When ScZr2N3 (Immm) is calculated with r²SCAN, the ρph(300 K) along the best-conducting direction (r2SCAN, SOC-corrected where applicable) is 11.65 μΩ·cm. We ran r²SCAN on NdAl2Ge2 (P-3m1) and found that its ρph(300 K) along the best-conducting direction (r2SCAN, SOC-corrected where applicable) is 14.42 μΩ·cm. When Nb5Si2As (I4/mcm) is calculated with r²SCAN, the ρph(300 K) along the best-conducting direction (r2SCAN, SOC-corrected where applicable) is 23.78 μΩ·cm. We ran r²SCAN on Sc3Ni2Zn9 (Immm) and found that its ρph(300 K) along the best-conducting direction (r2SCAN, SOC-corrected where applicable) is 30.73 μΩ·cm. When Sc2AsSe (P63/mmc) is calculated with r²SCAN, the ρph(300 K) along the best-conducting direction (r2SCAN, SOC-corrected where applicable) is 19.99 μΩ·cm. When LiCu2Si (Fm-3m) is calculated with r²SCAN, the ρph(300 K) along the best-conducting direction (r2SCAN, SOC-corrected where applicable) is 5.39 μΩ·cm. When Sc4GaS2 (Cmcm) is calculated with r²SCAN, the ρph(300 K) along the best-conducting direction (r2SCAN, SOC-corrected where applicable) is 60.41 μΩ·cm. When Zr4N (Cmce) is calculated with r²SCAN, the ρph(300 K) along the best-conducting direction (r2SCAN, SOC-corrected where applicable) is 47.99 μΩ·cm. When RbIn2As2 (P63/mmc) (spin-orbit: if heavy) is calculated with r²SCAN, the ρph(300 K) along the best-conducting direction (r2SCAN, SOC-corrected where applicable) is 52.49 μΩ·cm, the resistivity anisotropy ρ_max/ρ_min (r2SCAN, with any spin-orbit correction) is 9.96, the ρph(77 K) from Ziman's formula (r2SCAN, with any SOC correction) is 14.47 μΩ·cm, the temperature coefficient of the phonon-limited resistivity at 300 K (r2SCAN, with any spin-orbit correction) is 0.349 % per K, the τ_Drude (300 K, r2SCAN, SOC-corrected where applicable) is 15.6 fs and the bare plasma frequency from the r2SCAN functional, after any correction for spin-orbit effects is 2.05 eV. We ran r²SCAN on La4Zn2O (I4/mmm) and found that its ρph(300 K) along the best-conducting direction (r2SCAN, SOC-corrected where applicable) is 50.84 μΩ·cm. We ran r²SCAN on Ti3Ni4P4 (Immm) (spin-orbit: if heavy) and found that its ρph(300 K) along the best-conducting direction (r2SCAN, SOC-corrected where applicable) is 41.02 μΩ·cm, its resistivity anisotropy ρ_max/ρ_min (r2SCAN, with any spin-orbit correction) is 1.47, its ρph(77 K) from Ziman's formula (r2SCAN, with any SOC correction) is 4.96 μΩ·cm, its temperature coefficient of the phonon-limited resistivity at 300 K (r2SCAN, with any spin-orbit correction) is 0.393 % per K, its τ_Drude (300 K, r2SCAN, SOC-corrected where applicable) is 13.2 fs and its bare plasma frequency from the r2SCAN functional, after any correction for spin-orbit effects is 2.77 eV. When YMgCd (P-62m) is calculated with r²SCAN, the ρph(300 K) along the best-conducting direction (r2SCAN, SOC-corrected where applicable) is 31.20 μΩ·cm. When Y2ZrN2 (Immm) is calculated with r²SCAN, the ρph(300 K) along the best-conducting direction (r2SCAN, SOC-corrected where applicable) is 35.18 μΩ·cm. We ran r²SCAN on NdCoGa5 (P4/mmm) and found that its ρph(300 K) along the best-conducting direction (r2SCAN, SOC-corrected where applicable) is 13.69 μΩ·cm. We ran r²SCAN on Y3NiGe3 (C2/m) and found that its ρph(300 K) along the best-conducting direction (r2SCAN, SOC-corrected where applicable) is 73.62 μΩ·cm. We ran r²SCAN on Dy3Sc2S7 (C2/m) and found that its ρph(300 K) along the best-conducting direction (r2SCAN, SOC-corrected where applicable) is 35.17 μΩ·cm. When Nb3Mo2Ru (P-3m1) (spin-orbit: if heavy) is calculated with r²SCAN, the ρph(300 K) along the best-conducting direction (r2SCAN, SOC-corrected where applicable) is 9.84 μΩ·cm, the resistivity anisotropy ρ_max/ρ_min (r2SCAN, with any spin-orbit correction) is 1.05, the ρph(77 K) from Ziman's formula (r2SCAN, with any SOC correction) is 1.13 μΩ·cm, the temperature coefficient of the phonon-limited resistivity at 300 K (r2SCAN, with any spin-orbit correction) is 0.380 % per K, the τ_Drude (300 K, r2SCAN, SOC-corrected where applicable) is 13.3 fs and the bare plasma frequency from the r2SCAN functional, after any correction for spin-orbit effects is 6.02 eV. When Zn2InSe4 (I-4) is calculated with r²SCAN, the ρph(300 K) along the best-conducting direction (r2SCAN, SOC-corrected where applicable) is 56.87 μΩ·cm. When ScVO (P4/nmm) is calculated with r²SCAN, the ρph(300 K) along the best-conducting direction (r2SCAN, SOC-corrected where applicable) is 13.96 μΩ·cm. When La2GaGe2 (C2/m) is calculated with r²SCAN, the ρph(300 K) along the best-conducting direction (r2SCAN, SOC-corrected where applicable) is 65.63 μΩ·cm. When V3Mo5 (P4/mmm) is calculated with r²SCAN, the ρph(300 K) along the best-conducting direction (r2SCAN, SOC-corrected where applicable) is 5.48 μΩ·cm. We ran r²SCAN on Ca2AgSi3 (Fmmm) and found that its ρph(300 K) along the best-conducting direction (r2SCAN, SOC-corrected where applicable) is 31.10 μΩ·cm. When Nb3Se2 (I4/mmm) is calculated with r²SCAN, the ρph(300 K) along the best-conducting direction (r2SCAN, SOC-corrected where applicable) is 18.79 μΩ·cm. When Sc2PdCu2 (I4/mmm) is calculated with r²SCAN, the ρph(300 K) along the best-conducting direction (r2SCAN, SOC-corrected where applicable) is 11.37 μΩ·cm.